Calculated properties

Compound  Symmetry  Method  E_f [eV per atom]
MoTeSO8  P3m1  r2SCAN+D4  -1.49
InBF₄  R3m, no. 160  r2SCAN meta-GGA  -2.71